DFT results

monoclinic HfO2 [P21/c], neutral Hf vacancy, 24-atom cell, O-rich by DFT (PBEsol) (remark: doubtful: it includes the strain energy of another functional's geometry) => defect formation energy 5.9 eV